Computed values

Cu2GeSiSr2 [P4mm] | DFT-HSE06 | mean density of states in a window of roughly ±0.2 eV centred on EF 0.396 states/eV per atom
MoSi2-type AlAu2 [I4/mmm], under uniaxial strain of +1.6% in the [110] direction, other dimensions fixed | DFT-HSE06 | mean density of states in a window of roughly ±0.2 eV centred on EF 0.212 states/eV per atom | mean Fermi speed 12.99 10⁵ m/s | strain energy 2.297 meV atom⁻¹ | uniaxial stress (+ tensile, − compressive) 2.714 GPa
ZrNi3B [Pm-3m] | DFT-HSE06 | mean density of states in a window of roughly ±0.2 eV centred on EF 0.587 states/eV per atom
MgHfIrZn [F-43m], on the lattice of MgTiIrZn | BLYP | mean density of states in a window of roughly ±0.2 eV centred on EF 0.540 states/eV per atom | mean Fermi speed 4.952 10⁵ m/s
CuPt4Ta3 [Pmmm] | DFT-PBEsol | mean density of states in a window of roughly ±0.2 eV centred on EF 0.576 states/eV per atom | Hill shear modulus 102.7 GPa | Hill Young's modulus EH 272.1 GPa | Voigt-Reuss-Hill Poisson ratio ν_VRH 0.325 | longitudinal sound velocity vl (polycrystalline) 4.593 km s⁻¹ | vt (polycrystal) 2.339 km s⁻¹
Mo4TaTiW2 [P4/mmm] | DFT-PBEsol | mean density of states in a window of roughly ±0.2 eV centred on EF 0.559 states/eV per atom | Hill shear modulus 109.3 GPa | Hill Young's modulus EH 287.9 GPa | second-order elastic constant C11 400.0 GPa | second-order elastic constant C12 214.5 GPa | second-order elastic constant C13 168.2 GPa
AsCd2P2Pb2Sb [C2] | SG4 | mean density of states in a window of roughly ±0.2 eV centred on EF 0.063 states/eV per atom
TiCoGe [P-62m] | BEEF-vdW (remark: doubtful: the average over energy may be far from the value at the Fermi level itself, and can even change the other way) | mean density of states in a window of roughly ±0.2 eV centred on EF 0.799 states/eV per atom
GeSi3 [R-3], +1% uniaxial strain along [0001], other dimensions held | SG4 | mean density of states in a window of roughly ±0.2 eV centred on EF 0.144 states/eV per atom | strain energy 0.911 meV atom⁻¹ | uniaxial stress (+ tensile, − compressive) 1.684 GPa
Ba2Sb [Fm-3m] | DFT-HSE06 | mean density of states in a window of roughly ±0.2 eV centred on EF 0.491 states/eV per atom | mean Fermi speed 5.214 10⁵ m/s
LiMg2 [C2/c] | WC | mean density of states in a window of roughly ±0.2 eV centred on EF 0.440 states/eV per atom
Al4CuIr2Ru [P4mm] | DFT-PBEsol | mean density of states in a window of roughly ±0.2 eV centred on EF 0.237 states/eV per atom | Hill shear modulus 109.8 GPa | Hill Young's modulus EH 279.1 GPa | second-order elastic constant C11 350.9 GPa | second-order elastic constant C12 125.8 GPa | second-order elastic constant C13 152.6 GPa
HfScCu [I4mm], on the lattice of HfTiCu | PBEsol+SOC | mean density of states in a window of roughly ±0.2 eV centred on EF 1.259 states/eV per atom | mean Fermi speed 2.243 10⁵ m/s
WCuAl [Imma], on the lattice of TaCuAl | DFT-PBEsol | mean density of states in a window of roughly ±0.2 eV centred on EF 0.347 states/eV per atom | Drude ħω_p (rms average over x, y and z) 3.111 eV | ρ × λ (directional average) 22.77 10⁻¹⁶ Ω m²
NY2 [I4_1/amd] | vdW-DF-cx | mean density of states in a window of roughly ±0.2 eV centred on EF 0.953 states/eV per atom
AlB3P2Sb2 [Cmm2], at a pressure of 12 GPa | DFT (LDA) | mean density of states in a window of roughly ±0.2 eV centred on EF 0.056 states/eV per atom
Be2HgSnTe4 [P3m1] | DFT-r2SCAN | mean density of states in a window of roughly ±0.2 eV centred on EF 0.312 states/eV per atom
V [Im-3m], -1.5% uniaxial strain along [111] | DFT-HSE06 (remark: doubtful: the average over energy may be far from the value at the Fermi level itself, and can even change the other way) | mean density of states in a window of roughly ±0.2 eV centred on EF 1.309 states/eV per atom
LaBr2 [R3m] | r²SCAN+D4 (remark: doubtful: the average over energy may be far from the value at the Fermi level itself, and can even change the other way) | mean density of states in a window of roughly ±0.2 eV centred on EF 1.482 states/eV per atom
PtRhTi [Imm2] | MS-PBEl | mean density of states in a window of roughly ±0.2 eV centred on EF 1.038 states/eV per atom | mean Fermi speed 2.629 10⁵ m/s
NbO6Sr2Zr [Pm], at the lattice parameters of Sr2ZrTiO6 | DFT-HSE06 | mean density of states in a window of roughly ±0.2 eV centred on EF 0.123 states/eV per atom
Al2Cu2YZr [P-6m2], at the lattice parameters of YZrCu2Ga2 | DFT-r2SCAN | mean density of states in a window of roughly ±0.2 eV centred on EF 0.825 states/eV per atom
W5Mo3 [P-4m2] | r²SCAN+SOC (remark: doubtful) | mean density of states in a window of roughly ±0.2 eV centred on EF 0.392 states/eV per atom
Mg2CuSn [P4/mmm] | DFT (LDA) (remark: doubtful) | mean density of states in a window of roughly ±0.2 eV centred on EF 0.331 states/eV per atom | mean Fermi speed 10.14 10⁵ m/s
damiaoite (In2Pt), (111) in-plane biaxial strain of -1.2% | DFT-PBEsol | mean density of states in a window of roughly ±0.2 eV centred on EF 0.376 states/eV per atom | mean Fermi speed 11.39 10⁵ m/s | strain energy 2.981 meV atom⁻¹ | average of the two in-plane principal stresses (tension taken as positive) -1.701 GPa
As4PdSr3 [Immm], biaxially strained by +2.4% in the (001) plane, cell otherwise fixed | SOGGA | mean density of states in a window of roughly ±0.2 eV centred on EF 0.307 states/eV per atom | strain energy 10.96 meV atom⁻¹ | average of the two in-plane principal stresses (tension taken as positive) 2.712 GPa
Ag3Ga2Sr [P6/mmm] | MS1 | mean density of states in a window of roughly ±0.2 eV centred on EF 0.463 states/eV per atom
Ti3SSe5 [P3m1] | EV93 | mean density of states in a window of roughly ±0.2 eV centred on EF 0.277 states/eV per atom
Ta2MoIr [Fm-3m], on the lattice of Ta2NbIr | DFT-PBEsol | mean density of states in a window of roughly ±0.2 eV centred on EF 0.747 states/eV per atom | mean Fermi speed 4.216 10⁵ m/s
AuCoP [P4/nmm], on the lattice of RhCoP | DFT-HSE06 | mean density of states in a window of roughly ±0.2 eV centred on EF 0.552 states/eV per atom
B2BaIr2 [Fddd] | DFT-PBEsol | mean density of states in a window of roughly ±0.2 eV centred on EF 0.222 states/eV per atom | Hill shear modulus 71.88 GPa | Hill Young's modulus EH 188.7 GPa | Voigt-Reuss-Hill Poisson ratio ν_VRH 0.313 | longitudinal sound velocity vl (polycrystalline) 4.799 km s⁻¹ | vt (polycrystal) 2.505 km s⁻¹
Si2Ge3C [Imm2] | DFT (LDA) | mean density of states in a window of roughly ±0.2 eV centred on EF 0.043 states/eV per atom